Crystal & Symmetry & System & Functional & Remark & Result \\
\hline
Ga2AlPAs2 & I-4m2 & - & PET-OMat-S (machine-learned potential) & - & lowest zone-centre optic mode frequency (negative when imaginary) 78.76 cm^-1; direction-averaged lattice contribution to the thermal conductivity at room temperature 33.69 W m⁻¹ K⁻¹; κ$_{lat}$ ⊥ c at room temperature 37.94 W m⁻¹ K⁻¹; isotropic average of the lattice thermal conductivity tensor at room temperature in the absence of isotopic disorder 34.37 W m⁻¹ K⁻¹ \\
Ce2 O6 Pd1 Zn1 & R$\bar{3}$ & - & LDA (VWN) & - & highest spin magnetic moment among all atomic sites 0.656 Bohr magnetons \\
Ca1 Fe2 S4 & I4/m & - & HSE03 & - & longitudinal sound velocity v$_l$ (polycrystalline) 3.614 km s⁻¹; transverse acoustic velocity v$_T$ in polycrystalline form 2.267 km s⁻¹; Debye temperature from elastic constants 258.7 K \\
P1 Pd5 Si1 & P4/mmm & - & rMS-RPBEl & - & electronic density of states near the Fermi level (within about 0.2 eV) 0.436 states/eV per atom \\
Pt2 Sn1 Sr2 & Immm & - & r²SCAN & - & EPC constant λ 0.451; electron MFP at room temperature 6.119 nm \\
Cu1 Mo1 Ti2 & P4/mmm & - & r²SCAN & - & calculated E$_g$ 0.0 eV \\
S5 Se3 Zr4 & Pm & - & rVV10 & - & bulk modulus B$_0$ 37 GPa \\
Bi1 Cd1 Cl6 Cs1 & P312 & - & AM05 & doubtful: it includes the strain energy of another functional's geometry & E$_{form}$ -1.3 eV atom⁻¹ \\
Ag2 Cl6 In1 K1 & R$\bar{3}$ & - & PET-OMAD-S+D3(BJ) (machine-learned potential) & - & bulk modulus B$_0$ 20 GPa \\
TiPd4 & I4/m & on the lattice of TiCu4 & r²SCAN & - & ρ$_{0λ}$ along c 11.24 10⁻¹⁶ Ω m² \\
Cs1 Na1 O4 Os1 & I$\bar{4}$ & - & DFT-LDA & doubtful: it includes the strain energy of another functional's geometry & E$_{form}$ -1.5 eV atom⁻¹ \\
GaAl3As2PSb & Cm & - & GGA-PBEsol & without LO-TO splitting & highest Γ-point phonon frequency 386 cm^-1 \\
Ru1 V4 W1 & Cmmm & -2% biaxial strain in the (001) plane & PET-MAD-S 1.6 (machine-learned potential) & without LO-TO splitting & highest Γ-point phonon frequency 344 cm^-1 \\
Mg1 Ni2 Ta1 & P4/mmm & - & r²SCAN & - & electrical resistivity at 300 K 17 μΩ cm \\
Al1 As1 Ga3 Sb3 & Pmm2 & - & HISS+SOC & - & calculated E$_g$ 0.9 eV \\
V3Co2Ir & C2/m & - & r²SCAN & without LO-TO splitting & highest Γ-point phonon frequency 280 cm^-1 \\